VCr₂Ga₂ [C2/m]; r2SCAN; shear modulus G: 79.4 GPa; Young's modulus: 190 GPa; Poisson's ratio (μ): 0.20; density ρ: 6.73 g/cm^3; modulus of hydrostatic compression: 104 GPa; universal anisotropy factor AU: 0.90
Sr₃Cu₂In₃ [C2/m]; r2SCAN; shear modulus G: 17.8 GPa; Young's modulus: 45.8 GPa; Poisson's ratio (μ): 0.29; density ρ: 5.42 g/cm^3; modulus of hydrostatic compression: 35.1 GPa; universal anisotropy factor AU: 2.2
Fe₄PdAl₅ [P4/mmm]; r2SCAN; shear modulus G: 83.8 GPa; Young's modulus: 205 GPa; Poisson's ratio (μ): 0.22; density ρ: 6.08 g/cm^3; modulus of hydrostatic compression: 122 GPa; universal anisotropy factor AU: 1.1
Mn2(CO3)3 [P1]; r2SCAN+U; shear modulus G: 17.9 GPa; Young's modulus: 45.5 GPa; Poisson's ratio (μ): 0.27; density ρ: 2.66 g/cm^3; modulus of hydrostatic compression: 28.5 GPa; universal anisotropy factor AU: 1.5